compound & space group & system & method & remark & total magnetic moment per atom [Bohr magnetons per atom] \\
\hline
Hf3Zr2MnGaSb2 & Amm2, #38 & alternating spin-up and spin-down (100) planes & MS1 & - & 0.00 \\
C14H24N2NiO15P4 & C2/c, #15 & - & DFT (LDA) & - & 0.03 \\
Mn5Ir4 & I4/mmm, #139 & at 12 GPa & DFT-r2SCAN & not the ground state & 0.84 \\
CaCuO2 & Pmmn & - & PBEsol+U & - & 0.25 \\
VAu3 & Pm-3m, #221 & - & TPSS & - & 0.86 \\
triiron boride (Fe3B) & Pnma, #62 & - & DFT-HSE06 & - & 1.90 \\
V3SnO8 & P2 & - & DFT-r2SCAN & - & 0.25 \\
MgVI4 & P2/m, #10 & - & r2SCAN+D3(BJ) & - & 0.50 \\
FeCo4AgGa2 & P4/mmm & on the lattice of FeRh4AgGa2 & DFT-r2SCAN & - & 1.14 \\
Pt3Ni & P4/mmm & +1.6% uniaxial strain along [001], other dimensions held & vdW-DF-C09 & - & 0.33 \\
MnCr6Al6 & Immm & - & PBEsol+SOC & doubtful & 0.30 \\
Fe6GaGe & P4/mmm & -1.5% biaxial strain in the (001) plane & rSCAN & - & 1.83 \\
MoFeIrGe & R3m & - & optB88-vdW & - & 0.00 \\
ErPdAs & F-43m, #216 & lattice parameters set to ErPdSb values & PBEsol+SOC & - & 0.85 \\
PtNi4 & I4/mmm, #139 & alternating spin-up and spin-down (100) planes & DFT-PBEsol & doubtful: a label or description may not fit the structure that was computed & 0.00 \\
Y2CoNi4Si3 & P-4m2, #115 & lattice parameters set to Y2CoNi4Ge3 values & DFT-PBEsol & doubtful & 0.22 \\
CaCePd2As2 & Pmma, #51 & -1.6% [001] uniaxial strain & DFT-r2SCAN & - & 0.11 \\
NpCuPO & P4/nmm, #129 & - & DFT-HSE06 & - & 0.75 \\
Ru2FeAl & Fm-3m, #225 & +0.8% equibiaxial strain in (110) & TM & not the ground state & 0.78 \\
CrMnPt6 & P4/mmm, #123 & -1% equibiaxial strain in (110) & r2SCAN-L & - & 0.90 \\
RhCo3N & Pm-3m & - & r2SCAN+SOC & - & 1.29 \\
TiCuAgF8 & P3m1, #156 & at 8 GPa & DFT-r2SCAN & doubtful & 0.09 \\
CrRuP & Pnma, #62 & - & DFT-HSE06 & - & 0.00 \\
FeAlGe & Pnma, #62 & - & TPSS & - & 0.33 \\